DFT results

Cs₂Na₂IrO₄ (C2/m, no. 12) by hybrid DFT (HSE06) => theoretical direct gap E_g^dir 2.20 eV
CsCeCoS₃ (Cmcm, no. 63) by hybrid DFT (HSE06) => theoretical direct gap E_g^dir 1.07 eV
K2ScPuTe4 (P2/m) by hybrid DFT (HSE06) => theoretical direct gap E_g^dir 1.68 eV
Tl₃UCl₆ (P2₁/c, no. 14) by r2SCAN+U => theoretical direct gap E_g^dir 1.76 eV, theoretical energy gap including spin-orbit interaction 1.25 eV
NaAlSeS (I2₁2₁2₁, no. 24) by DFT (r2SCAN) => theoretical direct gap E_g^dir 3.81 eV
Pr₂Ir₂O₇ (Fd-3m, no. 227) by hybrid DFT (HSE06) (remark: 4f levels left out) => theoretical direct gap E_g^dir 0.87 eV
C₃H₆KO₇P (P2₁2₁2₁, no. 19) by hybrid DFT (HSE06) => theoretical direct gap E_g^dir 6.71 eV, theoretical energy gap including spin-orbit interaction 6.71 eV
Rb₂ScUSe₄ (P2/m, no. 10) by hybrid DFT (HSE06) => theoretical direct gap E_g^dir 0.67 eV
K₂Cu₃PdF₁₂ (C2, no. 5) by hybrid DFT (HSE06) => theoretical direct gap E_g^dir 3.17 eV
Mn₂NbTe₃ (P2₁/m, no. 11) by hybrid DFT (HSE06) => theoretical direct gap E_g^dir 1.32 eV
CuUF₆ (P-1, no. 2) by hybrid DFT (HSE06) => theoretical direct gap E_g^dir 2.07 eV
ZnWN₂ (P6₃/mmc, no. 194) by hybrid DFT (HSE06) => theoretical direct gap E_g^dir 2.38 eV, theoretical energy gap including spin-orbit interaction 0.95 eV, theoretical minimum direct band gap with spin-orbit coupling 2.35 eV
NiFeTeO₆ (P4₂nm, no. 102) by r2SCAN+U => theoretical direct gap E_g^dir 0.39 eV, theoretical energy gap including spin-orbit interaction 0.28 eV
LiB₁₅ (Imma, no. 74) by hybrid DFT (HSE06) => theoretical direct gap E_g^dir 0.19 eV, theoretical energy gap including spin-orbit interaction 0.19 eV, theoretical minimum direct band gap with spin-orbit coupling 0.19 eV
AgTaO₂(SeO₃) (Pbcm, no. 57) by hybrid DFT (HSE06) => theoretical direct gap E_g^dir 3.63 eV, theoretical energy gap including spin-orbit interaction 3.55 eV, theoretical minimum direct band gap with spin-orbit coupling 3.55 eV
K₆MgBr₈ (Fm-3m, no. 225) by hybrid DFT (HSE06) => theoretical direct gap E_g^dir 5.46 eV, theoretical energy gap including spin-orbit interaction 5.29 eV, theoretical minimum direct band gap with spin-orbit coupling 5.29 eV